Calculated properties

Crystal & Space group & Case & Method & Remark & Bulk modulus [GPa] & observed \\
\hline
Hf5SiN8 & F-43m, no. 216 & - & SevenNet-0+D3(BJ) (machine-learned potential) & - & 229 & - \\
In2GaSb3 & P-3m1, no. 164 & - & MACE-MPA-0 (machine-learned potential) & - & 47 & - \\
InGa3AlN5 & P1, no. 1 & P1 chemical order, 80% hetero-pairs & GFN1-xTB (tight binding) & - & 95 & - \\
ScSb & Fm-3m, no. 225 & lattice fixed to that of ScBi & optB88-vdW & - & 50 & unstrained ScSb (Fm-3m): bulk modulus = 58 GPa \\
Pt & - & - & AM05 & - & 294 & bulk modulus = 282.7 GPa (fcc, 298 K, derived from single-crystal elastic constants) \\
GeSi13 & R3, no. 146 & - & PET-OMAD-S (machine-learned potential) & - & 86 & - \\
Ag4Se3 & R-3m, no. 166 & - & PET-OMat-S (machine-learned potential) & - & 64 & - \\
Sr2NiWS6 & Fm-3m, no. 225 & - & PET-OMat-S (machine-learned potential) & - & 69 & - \\
ScInN2 & Cm, no. 8 & - & PET-OMAD-S (machine-learned potential) & - & 181 & - \\
Zr2SSe3 & P3m1, no. 156 & - & GFN1-xTB (tight binding) & doubtful: it relaxed to a cell whose proportions differ from the given one's by over 8% & 48 & - \\
Li2SnWO6 & R3, no. 146 & - & PET-OMat-S (machine-learned potential) & - & 130 & - \\
Mn & Fm-3m, no. 225 & - & MEAM (force field) & - & 136 & Mn (cubic, I-43m): bulk modulus = 125 GPa (293 K, adiabatic) \\